Calculated properties

r2SCAN run on orthorhombic hafnium zirconium phosphide HfZrP (Pnma, orthorhombic) finished: DOS(EF) (with SOC) = 0.60 per eV per atom, E_coh (SOC) = 6.14 eV per atom
r2SCAN run on hexagonal tantalum cobalt arsenide TaCoAs (P-62m, hexagonal) finished: DOS(EF) (with SOC) = 0.70 per eV per atom
r2SCAN run on tetragonal intermetallic V5W4Ru (P4/mmm, tetragonal) finished: DOS(EF) (with SOC) = 0.51 per eV per atom, E_coh (SOC) = 6.12 eV per atom
r2SCAN run on hexagonal Zr2CBi (P6_3/mmc, hexagonal) finished: DOS(EF) (with SOC) = 0.47 per eV per atom